* K3Na2SnBi3 (Ibca): r2SCAN+rVV10 electron density of states mass 0.089 m_e, effective density of conduction states at 300 K 6.7e+17 per cm³, distance to the next conduction band 0.46 eV, hole mass 0.68 m_e, hole density of states mass 2.3 m_e, effective density of valence states at 300 K 8.7e+19 per cm³
* ordered MgIn0.5Ga0.5 (P4/mmm): DFT-r2SCAN resistivity times mean free path along worst axis 8.95 ×10⁻¹⁶ Ω m²
* Na6CdBr6Cl2 (Fm-3m): r2SCAN+rVV10 electron density of states mass 0.42 m_e, effective density of conduction states at 300 K 6.9e+18 per cm³, distance to the next conduction band 1.65 eV, hole mass 2.7 m_e, hole density of states mass 9.2 m_e, effective density of valence states at 300 K 6.9e+20 per cm³
* RbCaPSe4 (P21/m): r2SCAN+rVV10 formation energy -1.1 eV per atom